Calculations on gamma-tungstia (+2% biaxial (001) strain at constant perpendicular cell length) with DFT (PBEsol) (remark: doubtful) yield a me* of 0.36 m₀. Measurements on unstrained WO3 (P21/c) find an electron mass of 0.9 m_e (298 K, approximate value).

With DFT (PBEsol), we obtain for bismuth antimonate (Cmmm) (under biaxial strain of -1.6% in the (001) plane) a me* of 0.38 m₀.

Calculations on InAl3N4 (P3m1) with DFT-LDA yield a me* of 0.27 m₀.

With optB88-vdW, we obtain for InBN2 (R3m) (at 2.5 GPa) a me* of 0.17 m₀.

Calculations on Al₂AsP (R3m) with DFT (PBEsol) yield a me* of 0.31 m₀.

Calculations on InGaAl₂Sb₄ (Pm) (uniaxial strain ∥ [001]: -0.5%) with DFT (PBEsol) (remark: doubtful: the gap is so narrow that the bands may be inverted) yield a me* of 0.04 m₀.

Calculations on GaAl₇P₈ (Pm) (uniaxial strain ∥ [010]: -1%) with optB88-vdW yield a me* of 0.34 m₀.

With DFT (PBE), we obtain for Pb4SSeTe2 (Pmm2) (remark: doubtful: the result may have an error that comes from the set-up or the analysis) a me* of 0.15 m₀.

With DFT (PBEsol), we obtain for a two-dimensional (2D) nanosheet of Zr₂S₃Se (remark: doubtful) a me* of 1.15 m₀.

Calculations on ScBN₂ (R3m) with r²SCAN+SOC yield a me* of 1.39 m₀.

Calculations on SnSiO₄ (C2) with DFT (PBE) yield a me* of 0.64 m₀.

With DFT-LDA, we obtain for TaNbO₅ (Pm) (uniaxial strain ∥ [001]: +2%) (remark: doubtful) a me* of 0.64 m₀.

Calculations on HfTi₂Ni₃Sn₃ (Imm2) with DFT (PBE) (remark: doubtful) yield a me* of 0.68 m₀.

Calculations on Mg3Zn2S5 (Immm) (-1% uniaxial strain along [010]) with DFT (PBE) yield a me* of 0.29 m₀.

With DFT (PBE), we obtain for baddeleyite-type NbNO (P21/c) (+3% biaxial strain in the (001) plane) (remark: doubtful) a me* of 0.79 m₀.

Calculations on MgZnGa4O8 (F-43m) with DFT-LDA yield a me* of 0.24 m₀.